layer-ordered B-substituted AlN (layered hexagonal, no buckling allowed, 8.33 cation% B in total, all in alternate basal planes) (Al₄₄B₄N₄₈ cell at its equilibrium lattice parameters) was studied in HSE06 on r2SCAN+rVV10 geometries (remark: this method missed its lab check), where its calculated energy band gap (counting any defect levels) equals 4.8 eV. Within ωB97M-V//r2SCAN+rVV10, HfF4 adsorbed on amorphous SiO2 with 4.1 Si-CH3 per nm² (coverage 0.69 per nm², intact) (remark: not checked against measurements; one small patch, and a learned potential made the glass) is found to have an E_ads (negative for stable adsorption) of -1.00 eV. the reaction Ir(MeCp)(cod)* → Ir(cyclo[C(CH2)CHCHCHCH])(cod)* + H* on Ir(211) (cod: 1,5-cyclooctadiene) was studied in harmonic transition-state theory on rev-vdW-DF2 (remark: this method missed its lab check on barriers), where its log₁₀ of the forward rate constant kf (s⁻¹) at 200 °C equals 8.8, its log₁₀ of the forward rate constant kf (s⁻¹) at 300 °C equals 9.5, its log₁₀ of the forward rate constant kf (s⁻¹) at 400 °C equals 10.0, its log10 of the reverse reaction rate per site in s⁻¹ at unit coverages and 300 °C equals 0.1 and its log10 of the probability of reaction per surface impingement from the gas at 300 °C equals 0.0. An O vacancy (charge +1; the missing O was bonded to 3 Ga; nearest metals Ga at 1.6 Å, Ga at 2.8 Å, Ga at 2.9 Å, Ga at 3.2 Å and Ga at 3.3 Å) in a-Ga₂O₃ was studied in hybrid DFT (HSE06) (remark: not checked against measurements; a learned potential made the glass), where its energy of charge state q minus the mean energy of states q−1 and q+1 (q is never stable when positive) equals 0.58 eV. Within RPBE on r2SCAN geometries, Ru dissolved in orthorhombic dimolybdenum carbide [#60] (element-rich limits at μi = μi(pure element) or where a vacancy formation energy reaches zero, other compounds neglected) (remark: the same calculation in r2SCAN missed its lab check; this route is in doubt) is found to have an activation energy for Mo-vacancy-mediated diffusion at equilibrium under Mo-rich conditions, referenced to the most stable site of 4.73 eV and an activation energy for Mo-vacancy-mediated diffusion at equilibrium under C-rich conditions, referenced to the most stable site of 4.46 eV. RuO2 adsorbed on Ru/Si-terminated CsCl-type RuSi(110) was studied in RPBE//rev-vdW-DF2 (remark: the same calculation in rev-vdW-DF2 missed its lab check; the surface itself rearranges), where its adsorption energy (negative values indicate binding) equals -3.61 eV and its formation energy with Ru(s), H₂O(g) and H₂(g) as reference states equals 1.66 eV. gaseous Pt(CH2CHCH2)2 (N₂ bath gas at 100 Pa, reactant at 10 Pa) was studied in unimolecular rate theory on ωB97M-V//PBE0-D3(BJ) (remark: this method missed its lab check on main-group rates), where its log10(k_max / s⁻¹) for total one-step unimolecular decomposition at 100 °C, with k_max an upper bound equals -17.4, its log10(k_max / s⁻¹) for total one-step unimolecular decomposition at 200 °C, with k_max an upper bound equals -9.5, its log10(k_max / s⁻¹) for total one-step unimolecular decomposition at 300 °C, with k_max an upper bound equals -4.4, its log10(k_max / s⁻¹) for total one-step unimolecular decomposition at 400 °C, with k_max an upper bound equals -0.8 and its conservative (lower-bound) decomposition temperature, total one-step unimolecular rate of 0.01 s⁻¹ equals 360 °C. Within transition-state theory on HSE06-D3(BJ)//r2SCAN+rVV10, the reaction Mo(CO)6 → Mo(CO)5* + CO at a full inhibitor layer of butyltrihydroxysilane (bound by Si(nBu)(OH)3 + NH2* → SiC4H11O3* + NH3; 3.4 per nm²), less one molecule per cell, on amorphous Si₃N₄ with 4.3 NH₂ and 4.3 NH per 100 Å² of surface (surface cell area 1.16 nm², p = 10 Pa) (remark: not checked against measurements; from a constrained structure, not a true saddle; its edge-sharing tetrahedra may be unusually reactive; one patch of a glass that a learned potential made; the reference layer relaxed to a lower form; the slab has a lower form; with estimated vibrations) is found to have a log10 of the net turnover frequency in s⁻¹ at 150 °C, neglecting competing reactions of -10.8, a log10 of the net turnover frequency in s⁻¹ at 250 °C, neglecting competing reactions of -8.8 and a log10 of the net turnover frequency in s⁻¹ at 350 °C, neglecting competing reactions of -7.4. Within optB88-vdW//rev-vdW-DF2, CH₂CNC adspecies on the Al termination of RuAl(100) (remark: the same calculation in rev-vdW-DF2 missed its lab check) is found to have a formation energy referenced to gas-phase CH₄, NH₃ and H₂ of 5.07 eV. Within LAK on r2SCAN geometries, an O atom (bonded to 4 In at 2.15 to 2.21 Å) in In-Ga-Zn oxide (amorphous, 10:1:1 metal atomic ratio) (melt-quench model no. 1, without defects) (remark: such values missed their lab check; a learned potential made the glass) is found to have a ¹⁷O quadrupolar coupling constant C_Q of 1.97 MHz. Within r2SCAN+rVV10, initially unpassivated InP(110) with chlorine adsorbed to an areal density of 16.3 atoms/nm² (surface unit cell of 1.47 nm²) (remark: a rebuilt layer, which a real surface needn't reach) is found to have an average Bader charge before modification on lifted surface P bonded to 1 added Cl of -0.82 e, a mean q_Bader(P) after modification, lifted surface P bonded to 1 added Cl atoms of 0.52 e, a P–In bond length before modification, averaged over the intact back bonds of raised surface P bonded to 1 added Cl of 2.509 Å and a ⟨d(P–In)⟩ after modification (unbroken back bonds, lifted surface P bound to 1 added Cl) of 2.546 Å. An O atom (neighbours Ga at 1.90 Å (which has 4 O), Ga at 1.91 Å (3 O), Zn at 2.04 Å (4 O), Zn at 2.30 Å (5 O); 2.41 Å from the defect) at an O vacancy (charge +1; the missing O was bonded to 2 Ga and 1 Zn; nearest metals Ga at 1.6 Å, Zn at 2.6 Å, Ga at 2.7 Å, Ga at 3.1 Å and Zn at 3.2 Å) in amorphous Ga-Zn oxide (Ga:Zn = 1:1) was studied in DFT (r2SCAN) (remark: a learned potential made the glass; this form is never the stable one in HSE06), where its s-orbital spin population in the atom's PAW sphere equals 0.011 electrons and its p-orbital spin population in the atom's PAW sphere equals 0.050 electrons. the reaction CH₃CH(O)CH₂NC(a) → CH₂CH(O)CH₂NC(a) + H(a) on δ-Ni₂Si(100), Ni termination, b < a < c axis convention was studied in RPBE//rev-vdW-DF2 (remark: not checked against measurements), where its reaction energy E_rxn, non-interacting separate adsorbates equals 0.58 eV. The reaction O-H* + Ru(EtCp)(NC4H4) → O-Ru(NC4H4)* + EtCpH (Ru(EtCp)(NC4H4) = (ethylcyclopentadienyl)(pyrrolyl)ruthenium) on Cu₂O(100) with 5.6×10¹⁴ cm⁻² bridging OH (copper native oxide model) (surface cell area 1.43 nm², p = 10 Pa) was studied in transition-state theory on r2SCAN+rVV10 (remark: this method missed its lab check on sticking probabilities; a lower path may exist; with estimated vibrations), where its log10 of the net turnover frequency in s⁻¹ at 150 °C, neglecting competing reactions equals -12.0, its log10 of the net turnover frequency in s⁻¹ at 250 °C, neglecting competing reactions equals -9.9, its log10 of the net turnover frequency in s⁻¹ at 350 °C, neglecting competing reactions equals -8.5 and its log10 of the net turnover frequency in s⁻¹ at 450 °C, neglecting competing reactions equals -7.5. a freestanding (101)-oriented nonpolar Pbcn ZrO₂ thin film with a thickness of 8 cation layers (orientation given for a 5.0 × 5.6 × 5.2 Å bulk cell, each surface carrying 3 adsorbed H₂O per 41 Å²) was studied in one-shot HSE06 on r2SCAN+rVV10 orbitals and geometries (remark: the same calculation in r2SCAN+rVV10 missed its lab check; the Pbcn crystal isn't quite a minimum; rough, as the bare film leaves this phase), where its E_ads per H₂O on the clean slab (negative if exothermic) equals -0.938 eV. Within HISS, interstitial H in amorphous In-Ga-Zn oxide (In:Ga:Zn = 5:1:3) (168-atom sample no. 4) (remark: a learned potential made the glass; the activation energy is too high, to judge by measurements) is found to have an activation energy for long-range migration out of the deepest trap site, charge +1 of 1.54 eV.